Simulation summary

compound	system	method	closest Mn-Cu approach [Å]	net Bader charge of the Mn solute atom [e]	expansion normal to the boundary relative to the clean boundary [Å]	Mn solute magnetic moment [μB]
Mn at the Σ17 (410)[001] symmetric tilt grain boundary in fcc Cu	substitutional solute on the Cu site, 1.26 atoms nm⁻²	DFT (r2SCAN)	2.64	0.83	0.03	4.22